Calculated properties

compound, space group, case, theory, result
InCu, "Pmma, #51", -, PBEsol+SOC, DOS within ~0.2 eV of E_F 0.270 states/eV per atom
2H-CuAlO2, P63/mmc, +0.8% biaxial strain in the (10-10) plane, rigid-ion Morse (force field), "E_strain 2.083 meV/atom; average in-plane normal stress (+ tensile, − compressive) 4.140 GPa"
Cu2ZnCdV2O8, "C2/m, #12", "+4.5% biaxial strain in (001), no Poisson relaxation", HSE06, theoretical E_g 2.33 eV
SiSn, "P6_3mc, #186", -, LDA, mean atomic volume 26.7 Å^3/atom